Computed values

With ωB97X-D3(BJ), we obtain for gaseous La(NH2)(NMe2)2⁺ (doublet, cation of: amidobis(dimethylamido)lanthanum) a min. Hirshfeld spin pop., single NMe2 ligand of 0.03 and a highest dimethylamido-group spin population (Hirshfeld) of 0.95.